First-principles data

Ga replacing As near the interface between pseudomorphic In₀.₅Ga₀.₅As and the InP(001) substrate, 1.0 Å from interface 1 on the In₀.₅Ga₀.₅As side, at a site with 1 Ga and 3 In nearest neighbours / HSE06 (remark: one site in one model) / M_tot (spin) for charge state -2: 0.00 μB / distance from the Ga atom to its nearest bonded neighbour, Ga, charge state -2: 2.383 Å / partial charge of the gallium atom from intrinsic atomic orbitals, charge state -2: -0.52 e
the gas-phase oxygen transfer Ir(acac)(cod) + N2O → IrO(acac)(cod) + N2, acac: acetylacetonate, cod: 1,5-cyclooctadiene / transition-state theory with Eckart tunneling on ωB97M-V//ωB97X-D3(BJ) (remark: this method missed its lab check on rates; needs a change of spin, so may be far slower; strong spin-orbit coupling is left out; a far lower saddle may exist) / log_10 P_rxn per collision (triplet PES, T = 100 °C, high-pressure limit): -24.7 / log_10 P_rxn per collision (triplet PES, T = 200 °C, high-pressure limit): -20.2 / log_10 P_rxn per collision (triplet PES, T = 300 °C, high-pressure limit): -17.3 / log_10 P_rxn per collision (triplet PES, T = 400 °C, high-pressure limit): -15.2
the second transition state in the aqueous cleavage of the Ga-N bond of GaF2(H2O)-NHGa(OH)2(H2O) (a cluster model of GaN) by HF2⁻, 3 further explicit waters, etchant at 1 mol/L, a path on which the metal first binds the new group; at this point: Ga-F forms / B3LYP-D4/C-PCM / d(Ga–N) for the bond to the leaving group: 1.927 Å / magnitude of the unstable-mode frequency: 98 cm-1 / forming Ga–F bond distance: 2.919 Å / angle between the incoming and leaving groups at the reaction center: 65 deg
InGaZnO4 in P2/m, Al on Zn's site next to a vacancy of In, with its cations ordered, on the In site with 6 O neighbours at a mean 2.19 Å, net spin 2 μB at charge 0 and 1 μB at charge -1 / DD-r2SCAN (remark: one charge is never the lowest (negative U); the same atoms are lower as another defect; the spin is unsure; such barriers missed their lab check, and real ones can be far lower) / activation barrier for capture of an electron at charge 0, Marcus model: 0.28 eV / Marcus barrier height for hole trapping at the defect with charge -1: 0.00 eV
gaseous GeMe3(dmp), name: (3-dimethylaminopropyl)trimethylgermane / ωB97M-V//ωB97X-D3(BJ) / nitrogen 2p content of the orbital vacated by vertical electron removal: 66 % / hydrogen 1s content of the orbital vacated by vertical electron removal: 22 % / carbon 2p content of the orbital vacated by vertical electron removal: 6 % / nitrogen 2s content of the orbital vacated by vertical electron removal: 4 % / hole-orbital RMS radius (vertical ionisation): 1.5 Å
tetragonal germanium oxide, complex formed by substitutional silicon on the germanium site and an oxygen vacancy defect, charge +1, spin 1/2, about C2v symmetry, nucleus: O with 3 Ge at 1.87 to 1.93 Å, 1.87 Å from the atom with the most spin / r2SCAN on HSE06 geometries (remark: this charge is never the stable one; in a test radical the isotropic part was over 25% off the all-electron value) / a_iso(¹⁷O): -160 MHz / axial component of the ¹⁷O hyperfine tensor, (A∥ − A_iso)/2: -15.9 MHz
Rh(CH2CHCH2)(CO) adsorbed on Si-terminated MnP-type RhSi(011) (axes b < a < c) precovered with 6.3 Cl per nm², 1.58 nm² cell / rev-vdW-DF2 / net Bader charge of the adsorbate: -0.15 e / adsorption-induced work function shift Δφ: -0.38 eV / highest harmonic vibrational frequency of the adsorbate: 3162 cm-1
single Sc atom on freestanding graphene with an alternating N/O-substituted divacancy of 4 rim atoms, adsorbed state, relaxed / r2SCAN+rVV10 (remark: this method missed its lab check) / absolute out-of-plane displacement from the sheet mid-plane: 0.92 Å
α-AlF3(11-20), ligand transfer F* + SiHCl(CH3)2 → Cl* + SiHF(CH3)2, which hands Cl to a top Al atom (originally bonded to 5 F), 1.39 nm² cell / rev-vdW-DF2//r2SCAN+rVV10 (remark: r2SCAN+rVV10 missed its lab check on barriers; a lower path may exist) / intrinsic activation energy (relative to the adsorbed reactant): 0.77 eV / transition-state energy relative to the separated reactants: -0.12 eV / reverse activation barrier relative to the adsorbed products: 0.43 eV
scandium trialuminide in Pm3̄m, randomly distributed Si_Al substitutional defects, 2.9 defects per 100 lattice sites, i.e. 4% of the Al sublattice / PBEsol / electronic density of states at the Fermi energy, N(E_F): 0.35 states/(eV atom)
AlCl₃ on the Al/Co-terminated (110) surface of CoAl at an initial PF₃ coverage of 3.3 nm⁻², 0.91 nm² surface supercell / rev-vdW-DF2 (remark: this method missed its lab check on clean surfaces; an adsorbed state may be short-lived; it may split as it lands) / adsorption energy relative to that on the clean surface (positive = destabilized): 0.04 eV
CoCp(CO)2 adsorbed on aminated monoclinic HfO2(001), with 3.8 bridging NH2 and 3.8 bridging OH per nm², not dissociated, surface concentration 0.95E14 cm-2 / r2SCAN+rVV10 (remark: the surface is metastable, as it has a lower form; at best metastable, as a reacted form is lower in r2SCAN+rVV10) / shortest O(adsorbate)-Hf(surface) bond length: 2.75 Å / largest change in d(Co–C) from the free to the adsorbed molecule: 0.047 Å / largest-magnitude change in C-C bond length on adsorption (signed): -0.035 Å
diamond(100)-(2×1), with one H on each dimer atom, after replacing 7.9 H per nm² by Cl, surface unit cell of 1.01 nm² / r2SCAN+rVV10 / mean Bader charge before modification of surface C bonded to 1 Cl of the added atoms: 0.01 e / avg. Bader partial charge, surface C carrying 1 added Cl, after modification: 0.12 e / initial mean bond distance to back-bonded C neighbours, intact bonds, for surface C that takes up 1 added Cl: 1.566 Å / d_bb(C–C), mean over intact back bonds, after modification, surface C bonded to 1 added Cl: 1.566 Å
reaction Ir(MeCp)(chd)* → Ir(MeCp)* + chd* on Ir(211) precovered with 5.5 H per nm², 1.82 nm² cell, chd: 1,3-cyclohexadiene / r2SCAN+rVV10//rev-vdW-DF2 (remark: the same calculation in rev-vdW-DF2 missed its lab check on clean surfaces' barriers) / transition-state level on the energy profile, with the gas-phase reactant as zero: -3.86 eV
monoclinic ZrO2 in P21/c, Tc on Zr's site, net spin 1 μB at charge -4 and 0 μB at charge -5 / HISS (remark: one charge is never the lowest (negative U)) / ΔQ in the one-dimensional configuration coordinate diagram (-4/-5): 1.93 amu^½ Å / maximum atomic displacement between charge states -4 and -5: 0.13 Å
β-Ga2O3 (C2/m) with As on 1.67% of the Ga sites (6.3×10²⁰ cm⁻³), periodic array of neutral dopants, site beside 6 O, at the undoped r2SCAN lattice, site symmetry m, no spin-orbit coupling / r2SCAN (remark: not checked against measurements; another form is close in energy, and other methods may prefer it) / energy shift of the top of the valence band on doping, with the cores of the host atoms lined up: -0.017 eV / band-unfolding weight of the VBM state: 98 % / As character at the top of the valence band: 0.0 % / shift of the conduction band minimum on doping, referenced to the host atomic cores: 0.172 eV / spectral weight retained by the conduction band edge: 86 % / projection of the CBM state onto As: 2.9 %
interstitial Cl in amorphous In-Ga-Zn oxide (In:Ga:Zn = 1:1:4), charge -1, as a chloride ion, with Cl bonded to Zn at 2.32 Å, Zn at 2.67 Å / r2SCAN (remark: a learned potential made the glass) / largest harmonic vibrational wavenumber with only the defect atoms free to move: 244 cm-1 / Bader effective charge of that Cl: -0.69 e
reaction AlH2(Cp)* → AlH(Cp)* + H* on Al-terminated NiAl(100) / harmonic transition-state theory on r2SCAN+rVV10//rev-vdW-DF2 (remark: the same calculation in rev-vdW-DF2 missed its lab check on barriers; an adsorbate's ring lies on the surface, and has nearly left its metal) / log10 of the forward rate constant in s⁻¹ at 200 °C: 6.2 / log10 of the forward rate constant in s⁻¹ at 300 °C: 7.5 / log10 of the forward rate constant in s⁻¹ at 400 °C: 8.4 / log10 k_b (s⁻¹ per site, unit coverages) at 300 °C: 7.0
bare Co(0001), reaction SiCl4 → SiCl3* + Cl* (dissociative adsorption), 0.84 nm² cell / transition-state theory on RPBE//r2SCAN+rVV10 (remark: r2SCAN+rVV10 missed its lab check on barriers) / log10(rate/s⁻¹) per free site from the gas at 1 Torr, 100 °C: -17.8 / log10(rate/s⁻¹) per free site from the gas at 1 Torr, 200 °C: -13.6 / log10(rate/s⁻¹) per free site from the gas at 1 Torr, 300 °C: -10.8 / log10(rate/s⁻¹) per free site from the gas at 1 Torr, 400 °C: -8.9
Ce-substituted rutile GeO₂ (P42/mnm) ([Ce] = 7.5×10²⁰ cm⁻³, 2.08% of Ge sites), periodic array of neutral dopants, undoped r2SCAN lattice, site symmetry mmm, no SOC / TASK on r2SCAN geometries (remark: not checked against measurements; another form is close in energy, and other methods may prefer it) / energy shift of the top of the valence band on doping, with the cores of the host atoms lined up: 0.007 eV / band-unfolding weight of the VBM state: 97 % / Ce character at the top of the valence band: 0.0 % / shift of the conduction band minimum on doping, referenced to the host atomic cores: 0.135 eV / spectral weight retained by the conduction band edge: 94 % / projection of the CBM state onto Ce: 0.1 %
N(CH₃)₂* → CH₃NCH₂* + H*, Al/Cu-terminated η2-CuAl(001), axes b < c < a / rev-vdW-DF2 (remark: this method missed its lab check; the barrier may be too low, as DFT didn't follow the whole path) / reaction barrier measured from the adsorbed reactant: 0.82 eV
Ge–O bond cleavage in Ge(OGeH₃)₂(OH)-OGeH₃ (a cluster model of GeO₂) by HCl in aqueous solution, associative mechanism, 3 additional explicit waters, preformed etchant complex at 1 mol/L / r2SCAN-D4/SMD//B3LYP-D4 (remark: this method missed its lab check) / ΔG of the reactant complex vs. separated reactants (25 °C): 3.3 kJ/mol / ΔG at 25 °C from the separated reactants to the first transition state (Ge–Cl bond formation with hydrogen transfer): 18.0 kJ/mol / Gibbs free energy of the first intermediate (adduct) relative to the separated reactants at 25 °C: 18.2 kJ/mol / relative Gibbs energy of the adduct INT2 (25 °C, separated reactants as zero): 18.7 kJ/mol / ΔG of TS2 vs. separated reactants (Ge–O cleavage, 25 °C): 31.7 kJ/mol / Gibbs free energy of the product complex relative to the separated reactants at 25 °C: 16.6 kJ/mol
hydroxylated wz-ZnO(0001) (5.6 μ-OH nm⁻²), Si atom (in SiH2; bonded to 2 H, and to 2 O of the surface) of reacted SiH2I2 (split into SiH2 (on O) and 2 × I (on Zn)), coverage = 0.92/nm2 / PBEsol ΔSCF on r2SCAN+rVV10 geometries (remark: its lab check passed, but had no case like this; the slab has an unscreened polarization field; the slab's own field lowers the top's lines by roughly 0.2 eV against the substrate's; other products may be lower) / Si 2p3/2 BE (vs. E_vac of the adsorbate-free surface, one-point calibration to experiment): 104.60 eV
(111) face of bare silver, ordered monolayer of the alkyne C6H10 (R-C≡CH → RCC* + ½ H2, R = butyl), Γ = 5.56 molecules nm⁻², 2/cell / rev-vdW-DF2 (remark: this kind of calculation missed its lab check) / adlayer thickness from the outermost atom of the uncoated surface to that of the adsorbates, disregarding hydrogen: 7.6 Å
cyclo[CCH₂CHCHCCHCHCH]* on Rh(100) / r2SCAN+rVV10//rev-vdW-DF2 (remark: the same calculation in rev-vdW-DF2 missed its lab check) / energy of formation from CH₄(g) and H₂(g): 7.68 eV
surface reaction SiH₄* → SiH₃* + H* over NiSi(111) (Ni/Si termination) at an iPr-amd coverage of 1.3 per nm², 1.54 nm² cell, iPr-amd: N,N'-diisopropylacetamidinate / RPBE//rev-vdW-DF2 (remark: no saddle was found on the path) / peak energy of the proposed pathway relative to the adsorbed products at infinite separation: 1.76 eV
Ti(cyclo[CCHCHCHCHCH])(C6H6) adsorbed on Si/Ti-terminated C54-TiSi2(131) (axes a < b < c) / rev-vdW-DF2 / net Bader charge of the adsorbate: 0.14 e / adsorption-induced work function change at a coverage of one adsorbate per 1.84 nm²: -0.56 eV / highest harmonic vibrational frequency of the adsorbate: 3130 cm-1
surface reaction SiH₃CH₃(a) → SiH₂CH₃(a) + H(a) on the Si termination of hexagonal MoSi₂(101̄1) / rev-vdW-DF2 / Si-H bond length in the transition state (breaking bond): 1.75 Å / abs(ν_imag) at the TS, rigid slab: 529 cm-1 / q_ads(TS), net Bader charge: -0.21 e / E_ZPE(TS) − E_ZPE(IS): -0.06 eV
hafnium zirconate in Pc, complex formed by substitutional silicon on the hafnium site and substitutional tungsten on the hafnium site, polar orthorhombic phase, Hf and Zr in alternate (001) planes, charge -1, spin 3/2, about C1 symmetry, nucleus: O with 2 Zr at 2.00 to 2.14 Å and 1 W at 2.06 Å, 2.06 Å from the atom with the most spin / DD-PBE0 on HSE06 geometries / a_iso(¹⁷O): -3.58 MHz / axial component of the ¹⁷O hyperfine tensor, (A∥ − A_iso)/2: 1.86 MHz / spin density integrated over the atom's Voronoi cell: 0.104 electrons
gaseous Mo(iPr-amd)(C3H7N)Cl3 (C3H7N has SMILES CC(C)[N-2]), from the crystal with space group P21/c, 8 formula units per primitive cell, hypothetical packing copied from the W analogue, an ordered model of a disordered crystal / rev-vdW-DF2 / permanent electric dipole moment (μ): 5.97 D / mean Mo-Cl bond length: 2.364 Å / mean Mo-N bond length: 2.023 Å
titanium(III) nitride in Fm3̄m, carbon interstitial, most stable site: C substituting for N with the N atom pushed out, C with 1 N neighbours, N atoms relaxed off their lattice sites / r2SCAN / closest C-N contact: 1.37 Å / C offset from the closest perfect-lattice N position (a vacancy): 0.06 Å
amorphous In-Ga-Zn-O (In:Ga:Zn = 10:1:1), In atom (bonded to 5 O; 3.66 Å from the defect) at an O vacancy (charge +2; the missing O was bonded to 2 In and 1 Zn; nearest metals In at 2.4 Å, Zn at 2.5 Å, In at 2.6 Å, In at 3.3 Å and In at 3.6 Å) / r2SCAN (remark: such values missed their lab check, which had only other elements; a learned potential made the glass; the structure isn't a minimum in HSE06; includes a lasting rearrangement of the glass) / ¹¹⁵In quadrupole coupling C_Q (eQV_zz/h): 100 MHz / EFG asymmetry parameter η: 0.80